Computed values

| compound | symmetry | case | experimental value | method | result |
|---|---|---|---|---|---|
| Hg2STe(11-20) surface | P3m1 | 4.4 Å film | - | PBEsol | specific surface energy 0.10 J/m² |
| Ge2Sb2Te5 (GST) | Cm | - | Ge2Sb2Te5 (hexagonal): optical gap 0.5 eV (degenerate p-type, Burstein-Moss shifted) | HSEsol | computed energy gap 0.00 eV |
| Si2CGe | Cm | - | - | PBEsol | volume per atom 15.0 Å^3/atom |
| Ti3NbAl2C2 | P3m1 | neutral Al-on-C antisite (next to 3 Nb and 3 Ti), 32-atom cell | - | PBE | density of states within about 0.4 eV of the Fermi energy 0.396 states/eV per atom |